Simulation summary

Crystal & Symmetry & System & Method & Remark & Result \\
\hline
monoclinic zirconia & - & pair made of a Hf substitutional on Zr and an Y substitutional on Zr, charge -1, atom: Y with 7 O at 2.17 to 2.35 Å, part of the defect & HSE06 ΔSCF on r2SCAN geometries & such values missed their lab check, which had only other elements & Y 3d BE shift referenced to the yttrium-on-zirconium defect with charge -1 0.02 eV \\
α-tin monoxide & - & pair made of an In substitutional on Sn and an Y substitutional on Sn, charge 0, atom: Y with 4 O at 2.21 to 2.22 Å, part of the defect & r2SCAN ΔSCF & such values missed their lab check, which had only other elements; less sure, as charge may have moved towards the hole & Y 3d BE shift referenced to the yttrium-on-tin defect with charge +1 -0.30 eV; final-state contribution to the Y 3d core-level shift relative to Y on the Sn site in charge state +1 -0.04 eV \\
ordered Hf$_{0.5}$Zr$_{0.5}$O$_{2}$ & Pc & pair made of an Y substitutional on Zr and an Y substitutional on Zr, polar orthorhombic phase, Hf and Zr in alternate (001) planes, charge 0, atom: Y with 8 O at 2.16 to 3.05 Å, part of the defect & HSE06 ΔSCF on r2SCAN geometries & such values missed their lab check, which had only other elements & Y 3d BE shift referenced to the yttrium-on-hafnium defect with charge -1 0.12 eV \\